r²SCAN predicts that hexagonal InPt2Sc4 (P6_3/mmc, hexagonal) has a plasma frequency of 2.54 eV, a rms Fermi velocity of 2.72 ×10⁵ m/s, a resistivity times mean free path of 22.3 ×10⁻¹⁶ Ω m², a lowest plasma frequency of 2.21 eV, a highest plasma frequency of 3.11 eV and a resistivity times mean free path along best axis of 15.6 ×10⁻¹⁶ Ω m².
r²SCAN predicts that tetragonal Au2RhTa (I-4m2, tetragonal) has a plasma frequency of 3.52 eV, a rms Fermi velocity of 3.84 ×10⁵ m/s, a resistivity times mean free path of 16.9 ×10⁻¹⁶ Ω m², a lowest plasma frequency of 2.47 eV, a highest plasma frequency of 3.94 eV and a resistivity times mean free path along best axis of 13.2 ×10⁻¹⁶ Ω m².
r²SCAN gives Th2Pt3CuAl4 (P-4m2) a plasma frequency of 4.05 eV, a rms Fermi velocity of 4.55 ×10⁵ m/s, a resistivity times mean free path of 14.5 ×10⁻¹⁶ Ω m², a lowest plasma frequency of 2.22 eV, a highest plasma frequency of 4.70 eV and a resistivity times mean free path along best axis of 10.9 ×10⁻¹⁶ Ω m².
r²SCAN predicts that orthorhombic Hf4InZr3 (Immm, orthorhombic) has a plasma frequency of 2.91 eV, a rms Fermi velocity of 2.79 ×10⁵ m/s, a resistivity times mean free path of 17.4 ×10⁻¹⁶ Ω m², a lowest plasma frequency of 2.50 eV, a highest plasma frequency of 3.11 eV and a resistivity times mean free path along best axis of 14.9 ×10⁻¹⁶ Ω m².
r2SCAN+rVV10 predicts that monoclinic LaScTe3Y (P2_1/m, monoclinic) has a plasma frequency of 1.83 eV, a rms Fermi velocity of 2.98 ×10⁵ m/s, a resistivity times mean free path of 48.2 ×10⁻¹⁶ Ω m², a lowest plasma frequency of 1.32 eV, a highest plasma frequency of 2.20 eV and a resistivity times mean free path along best axis of 32.5 ×10⁻¹⁶ Ω m².
r²SCAN gives trigonal Cu4NiPt7 (P-3m1, trigonal) a plasma frequency of 6.63 eV, a rms Fermi velocity of 6.36 ×10⁵ m/s, a resistivity times mean free path of 7.97 ×10⁻¹⁶ Ω m², a lowest plasma frequency of 3.79 eV, a highest plasma frequency of 7.67 eV and a resistivity times mean free path along best axis of 6.03 ×10⁻¹⁶ Ω m².
r²SCAN predicts that monoclinic Ga5Sn2 (C2/m, monoclinic) has a plasma frequency of 7.15 eV, a rms Fermi velocity of 10.9 ×10⁵ m/s, a resistivity times mean free path of 11.2 ×10⁻¹⁶ Ω m², a lowest plasma frequency of 4.50 eV, a highest plasma frequency of 8.29 eV and a resistivity times mean free path along best axis of 8.55 ×10⁻¹⁶ Ω m².
r²SCAN predicts that tetragonal AsPd8Sc2 (P4/mmm, tetragonal) has a plasma frequency of 3.22 eV, a rms Fermi velocity of 5.39 ×10⁵ m/s, a resistivity times mean free path of 29.3 ×10⁻¹⁶ Ω m², a lowest plasma frequency of 2.23 eV, a highest plasma frequency of 3.62 eV and a resistivity times mean free path along best axis of 24.8 ×10⁻¹⁶ Ω m².